Simulation summary

Crystal  Symmetry  Method  Remark  Alloy formation enthalpy from the C2/m parent compounds CaV$_2$O$_6$ and CaNb$_2$O$_6$ [meV atom⁻¹]
VNbCaO$_6$  Cm  GGA-PBEsol  doubtful: the cell and its end members may not have kept one structure  15.53